Calculated properties

According to HSE06 at r²SCAN's lattice, a substitutional B impurity next to a substitutional Mg impurity in cubic diamond (C) (charge 0, Cs but nearly C3v symmetry, local vibrational mode: the highest of 2, mainly a stretch of C-B) has a harmonic vibrational frequency of 1414 cm⁻¹.
According to r²SCAN+rVV10, a single Ge adatom on F-terminated Si(111) (one F per surface Si atom) (remark: this method missed its lab check on barriers; a lower site may have been missed; the adatom is metastable, as it's lower once it enters or rearranges the surface; an idealized termination) has an E_d (hopping, easiest direction) of 0.176 eV.
According to TASK on r²SCAN geometries, Zn-site-doped ZnO (P63mc, [P]/([P]+[Zn]) = 2.78%, N_P = 1.2×10²¹ cm⁻³) (periodic array of neutral dopants, undoped r2SCAN lattice, site symmetry m, no SOC) (remark: not checked against measurements; another form is close in energy, and other methods may prefer it) has a dopant-induced VB edge shift (host-core reference) of 0.016 eV, a Bloch spectral weight of the VB edge of 68 %, a proportion of the VBM wavefunction residing on P of 0.1 %, a ΔE_CBM (doped minus undoped, host cores aligned) of 0.169 eV, a retained spectral weight at the conduction band minimum (CBM) of 82 % and a P-projected weight of the conduction-band edge of 6.2 %.
According to ωB97X-D3(BJ), the transition state of the gas-phase protolysis TaH3Cp2 + CH3C(O)OH → TaH3(CH3C(O)O)Cp + CpH (singlet PES) has an absolute frequency of the imaginary mode of 1476 cm⁻¹ and a q_Hirshfeld (first reactant fragment) of -0.07 e.
According to DD-PBE0 on HSE06 geometries, a B substitutional on Si next to a B substitutional on Si in 3C-SiC (space group F-43m, #216) (3C polytype, charge -1, spin 1/2, about Cs symmetry, nucleus: Si with 4 C at 1.87 to 1.90 Å, 1.87 Å from the atom with the most spin, mean of 2 alike) (remark: the isotropic part lacks core polarization) has an isotropic ²⁹Si hyperfine parameter A_iso of 25.5 MHz and a b(²⁹Si) (A∥ = a + 2b) of 0.84 MHz.
At the LAK + Landauer transport level, F at the Σ17 (530)[001] symmetric tilt grain boundary in bcc W (substituting for W, 1.14 solute atoms per nm²) (remark: the same calculation in r2SCAN missed its lab check on pure metals' clean boundaries; may not be converged) shows a solute contribution to the specific grain boundary resistance of -0.11 fΩ m², a RA of 1.66 fΩ m², a mean electron reflectance of 54.9 % and a Landauer G/A of 0.3314 ×10¹⁵ S/m².
At the rev-vdW-DF2 level, CH3O adsorbed on Ru(0001) with an O precoverage of 5.9 nm⁻² (A = 1.02 nm²) shows a net atoms-in-molecules (AIM) charge of the adsorbate of -0.40 e, a change in surface work function after adsorption of -0.64 eV and a highest harmonic vibrational frequency of the adsorbate of 3028 cm⁻¹.
According to RPBE//r²SCAN+rVV10, the removal of one surface atom as GeCl2(g) on Cl-terminated Ge(111) (one Cl per top Ge atom) with 1.6 Cl per nm² additionally adsorbed (cell area 1.25 nm²) (remark: not checked against measurements; a rebuilt layer, which a real surface needn't reach; an upper bound) has an energy of removal at the most favourable site found, using surface ligands where any are needed of -0.31 eV.
According to r²SCAN on r²SCAN+rVV10 geometries, a surface Si atom (bonded to Si and 2 Ge, and to Si of the adsorbate; 0.1 Å below the adsorbate-free surface's top heavy atom) beside the adsorbed product of the step Si-H* + Si2Cl6 → Si-Si(SiCl3)Cl2* + HCl (SiCl3 = trichlorosilyl) on H-terminated Si0.5Ge0.5(100)-(2×1) (one H per dimer atom) (at a coverage of 0.82/nm²) (remark: one random arrangement of the alloy; the product may have lower forms) has a net Bader charge of the silicon atom in the ground state of 0.33 e and a QTAIM charge of Si in the presence of the core hole, including the hole's charge of -1.05 e.
According to HSE06, a vacancy of Al in zinc-blende AlAs (space group F-43m) (net spin 2 μB at charge -1 and 1 μB at charge -2) (remark: the spin is unsure) has a mass-weighted structural difference ΔQ = (Σ m_i ΔR_i²)^½ between charge states -1 and -2 of 3.50 amu^½ Å and a largest atomic displacement between the -1 and -2 charge states of 0.31 Å.
At the r²SCAN+rVV10 level, an intact Si–O bond close to the interface of SiO2 on Si0.75Ge0.25(001) strained to the Si lattice (0.8 Å into the amorphous SiO2 from interface 1, total charge 0, reaction: Si-O + NH3 → Si-NH2 + H-O) (remark: one path at one site in one model; may include a change elsewhere in the stack; not checked against measurements) shows an E_a,fwd of 2.31 eV, a reverse activation energy of 0.39 eV and a reaction energy of 1.93 eV.
At the r²SCAN+rVV10 level, the ligand transfer O* + BBr3 → O-BBr2* + Br*, which hands Br to a top Ti atom (originally bonded to 5 O) on clean (110) facet of rutile-structured TiO2 (cell area 1.15 nm²) (remark: sensitive to the slab's thickness) shows a Br-Ti separation at the saddle point (bond formed in the reaction) of 2.90 Å, a B-O separation at the saddle point (bond formed in the reaction) of 2.30 Å, a boron-bromine distance in the transition-state geometry, for the bond that breaks of 1.99 Å and a lower limit of the imaginary vibrational frequency at the transition state of 173 cm⁻¹.
According to binary-encounter-Bethe (BEB) theory on G0W0 levels//ωB97X-D3(BJ), gaseous SiF(OH) (name: fluoro(hydroxo)silicon) (remark: not checked against measurements) has a Maxwellian electron-impact ionization rate coefficient at T_e = 2 eV of 1.1e-16 m³/s, a Maxwellian electron-impact ionization rate coefficient at T_e = 3 eV of 9.6e-16 m³/s, a Maxwellian electron-impact ionization rate coefficient at T_e = 5 eV of 6.7e-15 m³/s and a Maxwellian electron-impact ionization rate coefficient at T_e = 10 eV of 3.7e-14 m³/s.
According to r²SCAN, Nb (space group Im-3m) (in tension along [111], other stresses relaxed) has a transverse strain ε_⊥ orthogonal to [1-10] and the load under an applied tensile strain of 10% of -3.9 %, a transverse strain ε_⊥ orthogonal to [1-10] and the load under an applied tensile strain of 12.5% of -4.5 %, a transverse strain ε_⊥ orthogonal to [1-10] and the load under an applied tensile strain of 15% of -5.0 %, a transverse strain ε_⊥ orthogonal to [1-10] and the load under an applied tensile strain of 17.5% of -5.5 %, a transverse strain ε_⊥ orthogonal to [1-10] and the load under an applied tensile strain of 20% of -6.0 % and a transverse strain ε_⊥ orthogonal to [1-10] and the load under an applied tensile strain of 22.5% of -6.4 %.
According to r²SCAN+rVV10, SiMe3(NMe2) adsorbed on fluorinated rutile GeO2(110), with 5.6 terminal F and 5.6 bridging F per nm² (coverage 0.93 per nm², intact) (remark: not checked against measurements; the gap nearly closes, so it's sensitive to the cell and method; depends on the slab's thickness) has an E_ads (negative for stable adsorption) of -0.82 eV.
At the r²SCAN level, a free-standing 3.11 nm thick (110) film of CuAl2 (space group I4/mcm) (29 atomic layers, both faces Al-terminated and cut 1.35 Å above the next Al layer, with 4.9 F atoms/nm² adsorbed in an ordered layer on the top face, 300 K, current along [001], by projection on atomic spheres) shows a proportion of conductance from surface states in the ballistic limit (weight within 5 Å of the surface exceeding 75%) of 0.0 %.
According to transition-state theory with Eckart tunneling on ωB97M-V//ωB97X-D3(BJ), the gas-phase ligand exchange PtH(CH3)2Cp + AlH3 → PtH2(CH3)Cp + AlH2(CH3) (remark: not checked against measurements) has a common logarithm of the high-pressure limiting rate coefficient in cm³ molecule⁻¹ s⁻¹ at 100 °C of -19.3, a common logarithm of the high-pressure limiting rate coefficient in cm³ molecule⁻¹ s⁻¹ at 200 °C of -18.2, a common logarithm of the high-pressure limiting rate coefficient in cm³ molecule⁻¹ s⁻¹ at 300 °C of -17.5 and a common logarithm of the high-pressure limiting rate coefficient in cm³ molecule⁻¹ s⁻¹ at 400 °C of -16.9.
According to r²SCAN + transition-state theory, interstitial H in amorphous In-Zn oxide (In:Zn = 1:1) (162-atom sample no. 5) (remark: a learned potential made the glass; the activation energy is too high, to judge by measurements) has a log10 of the pre-exponential factor of the diffusion coefficient in cm²/s, q = +1, from 100 to 400 °C of -0.8.
According to DD-PBE0 on r²SCAN geometries, a single interstitial Ni atom in a-Y2O3 (in charge state +1, mean value across supercells) (remark: not checked against measurements; a learned potential made the glass; a lower path may be missing) has a barrier for 10 Å migration out of its deepest site of 2.44 eV.
According to r²SCAN+rVV10, the SrO-terminated, hydroxylated and reconstructed tetragonal SrTiO3(001) surface with two-Sr-bridging OH and lattice OH, after uptake of 3.3 HF per nm² (cell area 1.21 nm²) has a mean net atomic charge (Bader) before modification, surface O that gains 1 added H neighbors of -1.33 e, a mean Bader charge of surface O bonded to 1 added H, after modification of -1.26 e, an average backbond length to Sr before the modification for surface O bound to 1 of the added H (intact backbonds only) of 2.535 Å and a final mean length of surviving O–Sr back bonds at surface O coordinated by 1 added H of 2.744 Å.
At the optB86b-vdW on r²SCAN geometries level, an Au substitutional on Si in NiSi2 (space group Fm-3m, #225) (remark: not checked against measurements) shows a dissolution energy of Au with elemental bulk Au and Si as reference states of 0.10 eV.
At the r²SCAN level, (111) cleavage through a layer of substitutional Sn on Cu sites in Cu (space group Fm-3m, #225) (tin sheet concentration 18.09/nm², equivalent to 1 in each primitive planar cell, neutral supercell, split at an interlayer distance of 2.06 Å) shows an unrelaxed E_sep (opening δ = 0.25 Å) of 0.104 J/m^2, an unrelaxed E_sep (opening δ = 0.45 Å) of 0.241 J/m^2, an unrelaxed E_sep (opening δ = 0.49 Å) of 0.270 J/m^2, an unrelaxed E_sep (opening δ = 0.65 Å) of 0.386 J/m^2, an unrelaxed E_sep (opening δ = 0.9 Å) of 0.555 J/m^2 and an unrelaxed E_sep (opening δ = 1.4 Å) of 0.824 J/m^2.
According to rev-vdW-DF2, the reaction Al(CH3CH(CH2)CH3)(Me-amd)* → Al(Me-amd)* + CH3CH(CH2)CH3* on Al/Cu-terminated η2-CuAl(001) (axes b < c < a) (Me-amd: N,N'-dimethylacetamidinate) (remark: a much lower path may exist) has a length of the breaking Al-C bond in the transition state of 3.07 Å, a magnitude of the imaginary vibrational wavenumber at the saddle point, slab kept rigid of 42 cm⁻¹, a Bader charge on the adsorbate in the transition state (net) of 0.17 e and a ZPE(TS) − ZPE(reactant state) of -0.05 eV.
According to RPBE//rev-vdW-DF2, the elementary step CH3NH* → CH3* + NH* on RuAl(110) with mixed Al/Ru termination (remark: not checked against measurements) has an energy change of the surface reaction, each species adsorbed on its own of -0.27 eV.